Computed values

Formula & Symmetry & Functional & Remark & Heat of formation [eV/atom] \\
\hline
Ge$_2$S$_3$Te & P3m1, trigonal & DFT (LDA) & doubtful: it includes the strain energy of another functional's geometry & -0.23 \\
Pb$_2$Sn$_2$Se$_3$Te & Cm, monoclinic & MACE-MPA-0 (machine-learned potential) & - & -0.46 \\
MgZn2Se3 & Cm & optB88-vdW & - & -0.92 \\
CaMg2Au2 & I4/mmm & DFT (LDA) & - & -0.64 \\
HgLaScCd & F$\bar{4}$3m, cubic & vdW-DF2 & doubtful: it includes the strain energy of another functional's geometry & -0.41 \\
Mg$_4$BiSbAs$_2$O$_{12}$ & Amm2, orthorhombic & DFT-r2SCAN & - & -2.09 \\
TaZr2TiN4 & Pmm2 & DFT-r2SCAN & - & -1.69 \\
NbWVO$_9$ & P3m1, trigonal & DFT-PBEsol & doubtful & -2.01 \\
CsAlS$_2$ & Ama2, orthorhombic & LDA+SOC & doubtful: it includes the strain energy of another functional's geometry & -1.40 \\
Ag$_2$HgSiS$_4$ & I$\bar{4}$2m, tetragonal & r²SCAN+D4 & doubtful: it includes the strain energy of another functional's geometry & -0.45 \\
Re$_5$Ga & Cmmm, orthorhombic & MACE-MPA-0 (machine-learned potential) & - & 0.15 \\
Mn2RhGe & P4/mmm & DFT-HSE06 & - & -0.37 \\
AgAlO$_2$ & I$\bar{4}$2d, tetragonal & DFT-HSE06 & - & -1.98 \\
BaAgAuGa$_2$ & Imm2, orthorhombic & DFT-HSE06 & - & -0.45 \\
MgCd$_2$ZnTe$_4$ & Pmm2, orthorhombic & DFT-HSE06 & - & -0.71 \\
Mg4NbSO4 & I4/m & DFT-PBEsol & - & -1.98 \\
Mn2Fe2In3Ga & Fmmm & SevenNet-l3i5 (machine-learned potential) & not the ground state; doubtful: it relaxed to a cell whose proportions differ from the given one's by over 8% & 0.21 \\
Zr$_3$TiBi$_2$P$_2$ & P3m1, trigonal & DFT-r2SCAN & - & -1.05 \\
TlNaCdSnS$_4$ & I$\bar{4}$, tetragonal & DFT-HSE06 & - & -0.71 \\
Na2RuZnC6N6 & Fm-3m & DFT-PBEsol & - & 0.04 \\
WPt & Pmma, orthorhombic & DFT-PBEsol & - & -0.27 \\
Zr4TeS3 & Pmm2 & DFT-HSE06 & - & -1.48 \\
Sn$_2$Bi$_2$S$_5$ & Cm, monoclinic & AM05 & - & -0.33 \\
LiPbF3 & R3m & PET-MAD-S 1.6 (machine-learned potential) & - & -2.82 \\
Na$_2$Pb$_2$Se$_3$ & C2/m, monoclinic & DFT-r2SCAN & - & -0.89 \\
Pb$_3$ZnSe$_3$Te & R3m, rhombohedral & SCAN+rVV10 & doubtful: it includes the strain energy of another functional's geometry & -0.44 \\
RuGeSi & P$\bar{6}$2m, hexagonal & vdW-DF3-opt1 & - & 0.04 \\
LiVS$_3$ & Cm, monoclinic & optB88-vdW & - & -1.13 \\
La$_2$PtZnN & P4/mmm, tetragonal & DFT-HSE06 & - & -0.85 \\
Ag$_2$LiAsSe$_4$ & I$\bar{4}$, tetragonal & DFT-HSE06 & - & -0.38 \\
SrCaLa$_2$Rh & P4/mmm, tetragonal & DFT-HSE06 & - & -0.38 \\
SrAuSi & P$\bar{6}$m2, hexagonal & RPA@r²SCAN & - & -0.58 \\